Calculated properties

| Crystal | Symmetry | Case | Method | Result | measured |
|---|---|---|---|---|---|
| SrTl3Cl5 | Cm, No. 8 | - | r2SCAN+rVV10 | net spin moment 0.00 Bohr magnetons per atom | - |
| VNbBaO6 | Pc, No. 7 | - | r²SCAN | heat of formation -2.95 eV per atom | - |
| Sr(HCO2)(OH) | P-1, No. 2 | - | r²SCAN | density ρ 2.62 g/cc; cohesive energy 4.91 eV per atom | - |
| GaInK2Te4 | I-42m, No. 121 | - | r2SCAN+rVV10 | heat of formation -0.86 eV per atom | - |
| Rb2CaMg(BO3)2 | P-3m1 | - | HSE06 | total (electronic + ionic) dielectric constant 9.7 | - |
| Tl2Li2SiO4 | I-42m, No. 121 | wavelength: 1064 | at 1064 nm, r2SCAN carried to HSE06's gap by Miller's rule | d_eff (1064 nm, best phase-matching direction) 6.47 pm/V; phase-matched second-harmonic figure of merit d_eff²/n³ at a fundamental wavelength of 1064 nm 5.53 pm²/V²; powder SHG coefficient at 1064 nm 7.78 pm/V; largest nonlinear optical coefficient d at 1064 nm with all waves polarised in the same direction 10.64 pm/V | - |
| ZnTeO3 | P6_3, No. 173 | - | r²SCAN | density ρ 5.42 g/cc; E_hull (compound itself excluded from the hull) 57 meV atom⁻¹; cohesive energy 3.72 eV per atom | ZnTeO3 (Pbca): density = 5.31 g/cm³ (experimental, not X-ray density) |
| In3Hg | R-3m, No. 166 | - | isotropic Eliashberg theory in PBEsol | isotropic Eliashberg T_c 4.4 K | - |
| HgPbBr3 | C2/m, No. 12 | - | optB86b-vdW | net spin moment 0.00 Bohr magnetons per atom | - |
| Y2O3 | R-3c, No. 167 | - | r²SCAN | electronic contribution to the dielectric constant 3.86; lowest optical phonon frequency ω_opt(Γ) 153 cm-1; max. Gamma-point phonon frequency (incl. LO/TO splitting) 624 cm-1 | Y2O3 (Ia-3): electronic permittivity = 3.64 |
| Zn4TeS3 | P-43m | - | HSE06 | calculated lowest direct bandgap 2.29 eV | - |
| SnPtLi2 | P4_2/mmc, No. 131 | - | r²SCAN | heat of formation -0.66 eV per atom | - |